{"formula": "Mo2 Nb1 Pt2 Si6", "sg": "Cm", "xc": "LDA (VWN)", "density of states within about 0.4 eV of the Fermi level [states/eV per atom]": 0.511}
{"formula": "Mg1 Na1 O2 Rb1", "case": "film, in (001) orientation,, about 9 Å thick (on the ordered crystal's own axes)", "xc": "HSEsol+SOC", "electron affinity [eV]": 1.4}